Computed values

| formula | case | method | remark | transition-state energy referenced to the vapour-phase reactant [eV] |
|---|---|---|---|---|
| the reaction Mo(PhEt)2* → Mo(cyclo[C(CHCH3)CHCHCHCHCH])(PhEt)* + H* on Mo(321) precovered with 9.0 NH per nm² | 1.67 nm² cell, PhEt: ethylbenzene | RPBE//rev-vdW-DF2 | the layer rearranges into a higher form than its reference, and a lower one may exist; the search may have missed a lower arrangement of the layer | 4.50 |
| reaction Ir(MeCp)(cod)* → Ir(cyclo[CCH2CH2CHCHCH2CH2CH])(MeCp)* + H* on Ir(211) precovered with 5.5 H per nm² | 1.82 nm² cell, cod: 1,5-cyclooctadiene | rev-vdW-DF2 | this method missed its lab check on clean surfaces' barriers; the barrier may be far too high, as the path may not begin at the reactant's lowest pose; any barrier to entering the layer is left out | -2.45 |